glassy GeS₂, reaction Ge-S + NH3 → Ge-NH2 + H-S of one molecule with one Ge-S bond, one 2.21 Å bond taken as typical, in a 99° Ge–S–Ge linkage with 4 S on the attacked Ge and 2 Ge on the leaving-group S, on reaching the transition state | r2SCAN+rVV10 (remark: a learned potential made the glass) | imaginary wavenumber with the rest of the glass held still 716 cm-1 | distance from the attacked Ge to the leaving S 2.44 Å | distance from the attacked Ge to the molecule's N 1.96 Å | distance from the molecule's N to the transferred H 1.65 Å | distance from the leaving S to the transferred H 1.46 Å